the reaction N2H4* → 2 NH2* on Mo(110) precovered with 10.7 F per nm², 1.12 nm² cell by rev-vdW-DF2 (remark: the layer has a lower arrangement that the search missed) -> nitrogen–nitrogen distance in the transition structure (bond being broken) 1.93 Å, magnitude of the imaginary frequency at the transition state in the rigid-slab approximation 489 1/cm, q_ads(TS), net Bader charge -0.11 e, ZPE difference between transition state and initial state -0.14 eV
decomposition of surface-bound N2 to 2 surface-bound nitrogen atoms on Ir(211) already carrying 11.0 F per nm², simulation cell of 1.09 nm² in the surface plane by rev-vdW-DF2 (remark: the barrier may be too high, as the path starts above the reactants' lowest state; the layer rearranges into a higher form than its reference, and a lower one may exist) -> nitrogen–nitrogen distance in the transition structure (bond being broken) 1.87 Å, magnitude of the imaginary frequency at the transition state in the rigid-slab approximation 348 1/cm, q_ads(TS), net Bader charge -1.06 e, ZPE difference between transition state and initial state -0.06 eV